Computed values

Crystal  Symmetry  Functional  Modulus of elasticity in shear [GPa]  Young's modulus [GPa]
CdBaOTe  #129  r2SCAN  10  25